DFT results

With SCAN, we obtain for SnCuNi$_2$ (I4/mmm, no. 139) a DOS near E$_F$ (about ±0.2 eV) of 0.571 states/eV per atom and an average Fermi velocity of 5.234 10⁵ m/s. Calculations on Sc2ZnTiO6 (R-3) with DFT-r2SCAN yield a mass per unit volume of 4.425 g/cm³, a mean NN distance of 1.993 Å, a unit-cell parameter a of 5.305 Å, a lattice parameter c of 13.82 Å and a mean distance between the scandium site and the 3 closest atoms of 2.034 Å. Calculations on Cd$_5$SnS$_2$Te$_4$ (Cm, no. 8) with PET-OMAD-S (machine-learned potential) yield an average volume per atom of 25.1 Å3/atom. With r2SCAN+D3(BJ)-ATM, we obtain for Zn$_8$S$_6$TeSe (Pm, no. 6) an E$_f$ of -0.92 eV per atom. Calculations on HfAu2 (I4/mmm) with RPA@PBEsol (remark: doubtful: it includes the strain energy of another functional's geometry) yield an E$_f$ of -0.56 eV per atom. Calculations on SnHgAgCuSe$_2$Te$_2$ (C2, no. 5) with HISS+SOC (remark: doubtful) yield a calculated band gap of 0.42 eV. With DFT-r2SCAN, we obtain for antiperovskite Sr3SnO (Pm-3m) an average volume per atom of 27.3 Å3/atom. Calculations on Hf2MnFeRu4 (I4/mmm) (on the lattice of Ta2MnFeRu4) with DFT-r2SCAN yield a magnetic moment per atom of 0.95 Bohr magnetons per atom. With SCAN+rVV10, we obtain for PdTiGe (P6$_3$/mmc, no. 194) a calculated band gap of 0.00 eV. Calculations on AlScY$_4$N$_6$ (C2/m, no. 12) with DFT-PBEsol yield a polycrystalline shear modulus in the Voigt-Reuss-Hill approximation of 113.6 GPa, an E$_{Hill}$ of 281.2 GPa, a maximum phonon frequency at Γ (simulation cell) of 605.8 cm⁻¹, a VRH Poisson's ratio of 0.237, a polycrystalline longitudinal sound velocity of 7.768 km/s and a transverse elastic wave velocity in the polycrystal of 4.557 km/s. Calculations on Mo$_2$S$_2$SeTe (P3m1, no. 156) with DFT (LDA) yield a DOS near E$_F$ (about ±0.2 eV) of 0.347 states/eV per atom. Calculations on NiMoO3 (R-3) (-1% biaxial strain in the (0001) plane) with DFT-PBEsol yield a magnetic moment per atom of 0.21 Bohr magnetons per atom.